First-principles data

Crystal, Symmetry, Case, Functional, Density of states within about 0.4 eV of the Fermi level [states/eV per atom]
Sn2Ge7C3, Cm, "neutral vacancy on the germanium sublattice (site 2 of 7), 48-atom cell", BEEF-vdW, 0.156
Heusler LiNi2Ge, Fm-3m, "neutral vacancy on the germanium sublattice, 32-atom cell", MS-B86bl, 0.579